According to r²SCAN, an O atom (bonded to 3 In and 1 Zn; to 2 In and 1 Zn without the defect; 3.09 Å from the defect) at interstitial H (charge -1; as H on metal; nearest metals In at 1.8 Å, Ga at 2.8 Å, In at 3.1 Å, In at 3.1 Å and Zn at 3.2 Å) in low-density a-InGaZnO<sub>4</sub> (ρ = 4.75 g/cm³) (remark: such values missed their lab check; a learned potential made the glass; usually not the lowest form at this charge) has a quadrupole coupling C_Q of ¹⁷O of 2.39 MHz and a field-gradient asymmetry η of 0.82.